Computed values

compound & space group & system & theory & remark & result \\
\hline
4H-SiC & P63mc & O on C's site next to O on C's site, 4H polytype, charge -1, spin 1/2, on the hexagonal site of C and the hexagonal site of C, about C1 symmetry, nucleus: O with 3 Si at 1.74 to 1.93 Å, part of the defect, 3.97 Å from the atom with the most spin & r2SCAN on HSE06 geometries & - & nuclear quadrupole coupling constant of ¹⁷O 6.80 MHz; spin-up minus spin-down electron count in the atom's Voronoi cell 0.005 electrons \\
m-HfO$_2$ & - & hafnium–oxygen divacancy (V$_\text{Hf}$–V$_\text{O}$), charge -3, spin 1/2, on the O site with 3 Hf at a mean 2.08 Å, about C1 symmetry, nucleus: O with 4 Hf at 2.12 to 2.26 Å, 4.88 Å from the atom with the most spin & DD-PBE0 on HSE06 geometries & the sign means little, as η is near 1 & nuclear quadrupole coupling constant of ¹⁷O -0.80 MHz \\
rutile TiO2 & P42/mnm & interstitial H, charge 0, spin 1/2, about C1 symmetry, nucleus: O with 3 Ti at 1.88 to 2.02 Å, 2.02 Å from the atom with the most spin & r2SCAN on HSE06 geometries & the sign means little, as η is near 1 & nuclear quadrupole coupling constant of ¹⁷O 1.18 MHz \\
alpha-quartz GeO2 & P3121 & vacancy of O, charge +1, spin 1/2, about C1 symmetry, nucleus: O with 2 Ge at 1.74 Å, 4.43 Å from the atom with the most spin & r2SCAN on HSE06 geometries & this charge is never the stable one & nuclear quadrupole coupling constant of ¹⁷O -7.45 MHz; spin-up minus spin-down electron count in the atom's Voronoi cell 0.007 electrons \\
β-Ga$_2$O$_3$ & C2/m & O vacancy, charge +1, spin 1/2, on the O site with 3 Ga at a mean 1.91 Å, about Cs symmetry, nucleus: O with 3 Ga at 1.84 to 1.95 Å, 1.84 Å from the atom with the most spin, mean of 2 alike & r2SCAN on HSE06 geometries & this charge is never the stable one & nuclear quadrupole coupling constant of ¹⁷O 6.56 MHz; spin-up minus spin-down electron count in the atom's Voronoi cell 0.060 electrons \\
alpha-quartz SiO$_2$ & - & C–O defect pair (C$_\text{Si}$–O$_\text{i}$), charge +1, spin 1/2, about C1 symmetry, nucleus: O with 1 O at 1.33 Å, part of the defect and with the most spin & r2SCAN on HSE06 geometries & - & nuclear quadrupole coupling constant of ¹⁷O 19.9 MHz; spin-up minus spin-down electron count in the atom's Voronoi cell 0.704 electrons \\
α-Al$_2$O$_3$ & - & C–vacancy defect pair (C$_\text{Al}$–V$_\text{Al}$), charge +3, spin 5/2, about C1 symmetry, nucleus: O with 4 Al at 1.86 to 2.07 Å, 2.46 Å from the atom with the most spin & r2SCAN on HSE06 geometries & - & nuclear quadrupole coupling constant of ¹⁷O -1.14 MHz; spin-up minus spin-down electron count in the atom's Voronoi cell 0.181 electrons \\
baddeleyite (ZrO$_2$) & - & substitutional As impurity at the O site, charge +2, spin 1/2, on the O site with 3 Zr at a mean 2.09 Å, about C1 symmetry, nucleus: O with 4 Zr at 2.05 to 2.34 Å, 2.57 Å from the atom with the most spin & r2SCAN on HSE06 geometries & this charge is never the stable one & nuclear quadrupole coupling constant of ¹⁷O -1.27 MHz; spin-up minus spin-down electron count in the atom's Voronoi cell 0.027 electrons \\
wurtzite ZnO & - & Sn–vacancy defect pair (Sn$_\text{Zn}$–V$_\text{Zn}$), charge +1, spin 1/2, about C1 symmetry, nucleus: O with 3 Zn at 2.00 to 2.01 Å, with the most spin & r2SCAN on HSE06 geometries & - & nuclear quadrupole coupling constant of ¹⁷O -6.70 MHz; spin-up minus spin-down electron count in the atom's Voronoi cell 0.560 electrons \\
cubic Y2O3 & Ia-3 & vacancy of Y, charge +2, spin 3/2, on the Y site with 6 O at a mean 2.28 Å, about C2 symmetry, nucleus: O with 1 O at 1.32 Å and 2 Y at 2.57 to 2.62 Å, 3.67 Å from the atom with the most spin, mean of 2 alike & DD-PBE0 on HSE06 geometries & the state is in doubt; the ground state is unsure; the sign means little, as η is near 1 & nuclear quadrupole coupling constant of ¹⁷O 15.1 MHz \\
InGaZnO4 & P2/m & Pt on Ga's site, Ga and Zn ordered in rows, charge 0, spin 1/2, about Cs symmetry, nucleus: O with 2 Ga at 1.88 to 2.15 Å and 2 Zn at 1.99 Å, 3.61 Å from the atom with the most spin & r2SCAN on HSE06 geometries & the sign means little, as η is near 1 & nuclear quadrupole coupling constant of ¹⁷O -2.39 MHz \\
HfSiO$_4$ & I4$_1$/amd & N–H defect pair (N$_\text{O}$–H$_\text{i}$), charge +1, spin 1/2, about C1 symmetry, nucleus: O with 1 Si at 1.61 Å and 2 Hf at 2.18 to 2.26 Å, 2.54 Å from the atom with the most spin & r2SCAN on HSE06 geometries & this charge is never the stable one & nuclear quadrupole coupling constant of ¹⁷O 3.23 MHz; spin-up minus spin-down electron count in the atom's Voronoi cell 0.045 electrons \\